Computed values

Task: estimate the r²SCAN result for Pt5TlSi (P4/mmm).
Answer: width of hyperbolic range 0.00 eV

Task: estimate the r²SCAN result for Ti4Mn3Co (P4/mmm).
Answer: magnon bandwidth 473 meV